DFT results

Calculations on Ga2Al2N3P (Cmm2) with MS-PBEl (remark: doubtful: the gap is so narrow that the bands may be inverted) yield a reciprocal of the direction-averaged inverse hole effective mass of 0.533 m₀.

Calculations on Mg2Cd3HgTe6 (P3m1) with LDA yield a reciprocal of the direction-averaged inverse hole effective mass of 0.156 m₀.

With r2SCAN, we obtain for Ba2SnPb3O6 (P1) (remark: doubtful) a reciprocal of the direction-averaged inverse hole effective mass of 0.896 m₀.

Calculations on SrCaCl2Br2 (P-1) with r2SCAN (remark: doubtful) yield a reciprocal of the direction-averaged inverse hole effective mass of 1.769 m₀.

With PBEsol, we obtain for CaZnGeSe4 (I-4) a reciprocal of the direction-averaged inverse hole effective mass of 0.909 m₀, a Voigt–Reuss–Hill shear modulus of 6.86 GPa, a Hill-averaged Young's modulus of 18.57 GPa, a c11 of 55.11 GPa and a c12 of 15.66 GPa.

With mTASK, we obtain for SrCa3O8 (P2) a reciprocal of the direction-averaged inverse hole effective mass of 1.632 m₀.

With LDA, we obtain for Pb6SSe5 (C2/m) (remark: doubtful) a reciprocal of the direction-averaged inverse hole effective mass of 0.109 m₀.

Calculations on KAg2PSe4 (I-42m) with PBEsol (remark: doubtful: the gap is so narrow that the bands may be inverted) yield a reciprocal of the direction-averaged inverse hole effective mass of 0.452 m₀.

Calculations on CsKTiF6 (P312) with rev-vdW-DF2 (remark: doubtful) yield a reciprocal of the direction-averaged inverse hole effective mass of 4.114 m₀.

With mBEEF, we obtain for TiSiO4 (F-43m) (remark: doubtful) a reciprocal of the direction-averaged inverse hole effective mass of 1.706 m₀.

Calculations on Cd4PbS4Se (R3m) with r2SCAN yield a reciprocal of the direction-averaged inverse hole effective mass of 0.462 m₀.

With r2SCAN, we obtain for BaCu2GeSe4 (I222) a reciprocal of the direction-averaged inverse hole effective mass of 0.528 m₀.

With r2SCAN+D3(BJ)-ATM, we obtain for SrSc2S4 (I422) a reciprocal of the direction-averaged inverse hole effective mass of 1.182 m₀.

With r2SCAN+D3(BJ)-ATM+SOC, we obtain for Hf3S3Se2Te (R3) a reciprocal of the direction-averaged inverse hole effective mass of 0.268 m₀.

Calculations on PbCd3Se4 (I-42m) with MS1 yield a reciprocal of the direction-averaged inverse hole effective mass of 0.889 m₀.

With vdW-DF, we obtain for PbGe3O8 (Cmmm) (remark: doubtful: the gap is so narrow that the bands may be inverted) a reciprocal of the direction-averaged inverse hole effective mass of 1.540 m₀.

With PBEsol, we obtain for Be2Cd2STe3 (Pmm2) a reciprocal of the direction-averaged inverse hole effective mass of 0.264 m₀, a Voigt–Reuss–Hill shear modulus of 22.13 GPa, a Hill-averaged Young's modulus of 58.49 GPa, a Poisson's ratio (Voigt–Reuss–Hill average) of 0.322 and a longitudinal acoustic velocity (polycrystalline average) of 3.949 km/s.

Calculations on BaMgAu2V2O8 (P-3) with r2SCAN+D3(BJ)-ATM yield a reciprocal of the direction-averaged inverse hole effective mass of 1.415 m₀.

With PBEsol, we obtain for Cs2Li4AsSb (Pmm2) (remark: doubtful) a reciprocal of the direction-averaged inverse hole effective mass of 0.364 m₀.

With vdW-DF3-opt2, we obtain for Pb3SSe2 (P-3m1) (remark: doubtful) a reciprocal of the direction-averaged inverse hole effective mass of 0.117 m₀.

With PBEsol, we obtain for LuScV2O8 (I-4) (remark: doubtful) a reciprocal of the direction-averaged inverse hole effective mass of 1.876 m₀.

Calculations on CaBi2S2O2 (Cm) with PBEsol (remark: doubtful) yield a reciprocal of the direction-averaged inverse hole effective mass of 1.352 m₀.

With r2SCAN+D3(BJ), we obtain for Ca2AlNO2 (Cmc21) (remark: doubtful) a reciprocal of the direction-averaged inverse hole effective mass of 4.444 m₀.

Calculations on MgAg2ZrSe4 (I-42m) with TASK (remark: doubtful) yield a reciprocal of the direction-averaged inverse hole effective mass of 2.011 m₀.